DFT results

According to DFT (LDA), CaSe2Y in P63/mmc (remark: doubtful: it includes the strain energy of another functional's geometry) has a total-energy difference E − E_R-3m of 51.27 meV/atom.

At the DFT (r2SCAN) level, magnesium aluminate spinel in Fd-3m (under uniaxial strain of -0.75% in the [111] direction) shows a median ħω of optical transitions of 13.95 eV, an elastic strain energy of 0.671 meV/atom and a uniaxial stress (tension positive) of -2.801 GPa.

At the PET-OMat-S (machine-learned potential) level, CrPt5 in P4/mmm shows a formation energy per atom of -0.13 eV/atom.

According to r²SCAN+rVV10, Cr2Cu5Ni in I4/mmm (on the lattice of Cr2Co5Ni) has a net spin moment of 1.09 μ_B/atom.